Computed values

Crystal	Space group	Method	MLIP-relaxed volume (no DFT relaxation) [A^3/atom]	MLIP formation energy (MLIP-relaxed structure, no DFT relaxation) [eV atom⁻¹]	ΔE_MLIP vs. competing phases (MLIP-relaxed, not DFT-relaxed) [meV atom⁻¹]
hexagonal Sc2NiOs3	P63/mmc, hexagonal	a learned potential, on a structure that the potential relaxed and DFT didn't	15.76	-0.393	21
trigonal NdDy9Bi2Pt2Sn7Si3O42	P-3m1, trigonal	a learned potential, on a structure that the potential relaxed and DFT didn't	12.01	-2.711	68
Pb2In2Te3	C2/c	a learned potential, on a structure that the potential relaxed and DFT didn't	33.60	-0.225	114
W2IrN	P-6m2	a learned potential, on a structure that the potential relaxed and DFT didn't	12.44	-0.295	31
hexagonal LiBa2ZrBP2O11	P63/m, hexagonal	a learned potential, on a structure that the potential relaxed and DFT didn't	14.37	-3.095	92
rhombohedral Li4RuGa2	R-3m, rhombohedral	a learned potential, on a structure that the potential relaxed and DFT didn't	14.43	-0.210	48
monoclinic Ca2Sc4SiS5	P2/m, monoclinic	a learned potential, on a structure that the potential relaxed and DFT didn't	19.47	-1.977	31
CuGe4O7	Pmn21	a learned potential, on a structure that the potential relaxed and DFT didn't	10.19	-1.643	118
hexagonal ZnV2N3	P63mc, hexagonal	a learned potential, on a structure that the potential relaxed and DFT didn't	9.34	-0.628	179
Re7Os2Pt	Amm2	a learned potential, on a structure that the potential relaxed and DFT didn't	14.44	-0.106	30
KBa3Bi2In2O12	R-3m	a learned potential, on a structure that the potential relaxed and DFT didn't	14.67	-1.896	95
cubic Nb2OF4	Im-3m, cubic	a learned potential, on a structure that the potential relaxed and DFT didn't	12.36	-2.619	271
orthorhombic AgZn2BO4	Pbca, orthorhombic	a learned potential, on a structure that the potential relaxed and DFT didn't	13.23	-1.707	94
orthorhombic Sn2Nb2O7	Ima2, orthorhombic	a learned potential, on a structure that the potential relaxed and DFT didn't	13.86	-2.307	85
tetragonal magnesium hexaboride	P4mm, tetragonal	a learned potential, on a structure that the potential relaxed and DFT didn't	10.17	-0.048	108
tetragonal HfTa2W2N3	I4/mmm, tetragonal	a learned potential, on a structure that the potential relaxed and DFT didn't	12.23	-1.024	92